Simulation summary

| Compound | Space group | Theory | Remark | Energy of mixing from LaNiO3 and LaAlO3 in the Imma structure [meV/atom] |
|---|---|---|---|---|
| La2AlNiO6 | C2/m | MS-PBEl | doubtful: it includes the strain energy of another functional's geometry | 24.21 |